Calculated properties

rev-vdW-DF2 on r2SCAN+rVV10 geometries run on single Sr atom on freestanding 1H-MoTe2 monolayer with an Te divacancy formed by removing the top and bottom Te atoms of one column (remark: not checked against measurements; leaving the opening costs more) finished: energy barrier for passing through the monolayer from the landing site = 1.87 eV, through-sheet diffusion barrier from the deepest site = 2.22 eV
r²SCAN run on C-type scandium oxide, Al_Sc–v_O center, net charge 0, on the scandium lattice site with 6 Sc–O bonds of 2.12 Å (remark: the vacancy's electrons may be shared out unevenly) finished: net atomic charge from Bader analysis for one O atom 3.2 Å from the center of the defect = -1.40 e, net atomic charge from Bader analysis for one O atom 3.3 Å from the center of the defect = -1.40 e, net atomic charge from Bader analysis for one Sc atom 3.4 Å from the center of the defect = 2.07 e, average Bader charge of 2 O atoms 3.5 Å from the defect center = -1.40 e, net atomic charge from Bader analysis for one Sc atom 3.9 Å from the center of the defect = 2.07 e, average Bader charge of 3 Sc atoms 4.0 Å from the defect center = 2.07 e
DD-PBE0 on HSE06 geometries run on baddeleyite-type hafnium oxide, F_O–Mg_Hf center, charge 0, spin 1/2, on the O site with 3 Hf at a mean 2.08 Å, about C1 symmetry, nucleus: O with 3 Hf at 2.03 to 2.16 Å, 2.88 Å from the atom with the most spin (remark: this charge is never the stable one) finished: isotropic ¹⁷O hyperfine constant A_iso = -4.60 MHz, ¹⁷O dipolar hyperfine coupling T (A∥ = a_iso + 2T) = -5.57 MHz, ¹⁷O CQ = -0.99 MHz, Voronoi spin population of the atom = 0.030 electrons
HSE06 on r2SCAN geometries run on amorphous Ga-Zn-O with Ga:Zn = 5:1, Ga atom (bonded to 5 O at 1.91 to 2.05 Å), quenched structure 3, no defects (remark: such values missed their lab check; a learned potential made the glass) finished: ⁷¹Ga NMR quadrupolar coupling parameter C_Q = 13.6 MHz
RPBE//r2SCAN+rVV10 run on mono-H-terminated Ge(111), one H per top-layer Ge, etch step (*Ge)GeF3 + H(g) → *Ge• + GeHF3(g) (H• breaking the last Ge-Ge back bond), 1.25 nm² surface cell (remark: r2SCAN+rVV10 missed its lab check on barriers; no saddle was found; semilocal DFT tends to lower or remove radicals' barriers) finished: overall activation barrier including product desorption (maximum energy increase from any state to a subsequent one) = 0.00 eV
r2SCAN on HSE06 geometries run on wurtzite AlN (P63mc), Tc on Al's site, charge -1, spin 5/2, about C3v symmetry, nucleus: Al with 4 N at 1.84 to 1.90 Å, 3.15 Å from the atom with the most spin, mean of 3 alike (remark: the isotropic part lacks core polarization) finished: isotropic component of the aluminum-27 hyperfine interaction = 3.96 MHz, b(²⁷Al) = (A∥ − A_iso)/2 = 0.54 MHz
r²SCAN run on Ni at a Σ = 13 (431)[-111] symmetric tilt GB in body-centred cubic Mo, 1 solute atom per 1.01 nm² (remark: only its sign was checked against measurements) finished: Δ(2γ_int) per solute atom in the Rice-Wang model, solute at its most stable site on either fracture surface (negative = embrittling) = -0.20 eV, ΔW_sep per unit area with the solute on its preferred fracture surface, at the most stable site = -0.03 J/m2
PBE0-D3(BJ)/SMD//B3LYP-D4 run on aqueous reaction Si(OH)3-CH3 + H2O (Si–C cleavage, low-k organosilicate cluster model), 4 further explicit waters, in pure water, an alternative to the lowest path found, dissociative path (remark: this method missed its lab check; rough, as a constrained structure stands in for a saddle) finished: largest free energy barrier at 25 °C measured from the reactants or any preceding minimum = 194.7 kJ/mol
HSE run on monoclinic gallium oxide, Ca_Ga–v_O center, 3 Ga around the O site (mean 1.91 Å) and 6 O around the Ga site (mean 2.00 Å), M = 1 μ_B for charge +2, 0 μ_B for charge +1, charge +2 in its metastable form finished: mass-weighted displacement ΔQ between charge states +2 and +1 = 2.86 amu^½ Å, maximum atomic displacement between charge states +2 and +1 = 0.20 Å
rev-vdW-DF2 run on α-cristobalite SiO2(101) surface with 4.9 single silanol groups per nm², band of the O-H stretch of OH bonded to Si (one mode per cell) at the reacting site after the step Ta-O-H* + HfCl4 → Ta-O-HfCl3* + HCl (earlier: TaCl5 binds at O-H and loses Cl as HCl, then H2O replaces the grafted group's Cl with OH, releasing HCl (four times)), cell area 1.6 nm² (remark: such values missed their lab check in r2SCAN+rVV10; the product may have lower forms) finished: ν̃_harm = 3660 1/cm
r2SCAN+rVV10//rev-vdW-DF2 run on HfCp2(NH)Cl adsorbed on Hf/N-terminated HfN(100) (remark: the same calculation in rev-vdW-DF2 missed its lab check) finished: E_form (ref. Hf(s), CH4(g), HCl(g), NH3(g), H2(g)) = 5.81 eV
r2SCAN ΔSCF on r2SCAN+rVV10 geometries run on bare, unpassivated (110) In0.5Ga0.5As, Si atom (in Cl5Si2; bonded to 2 Cl and Si, and to As of the surface) of reacted Si2Cl6 (split into Cl5Si2 (on As) and Cl (on Ga)), 0.69 nm⁻² coverage (remark: its lab check passed, but had no case like this; the alloy is an ordered stand-in; other products may be lower) finished: EB(Si 2p3/2) (adsorbate-free surface E_vac = 0, calibrated to one experimental line) = 106.89 eV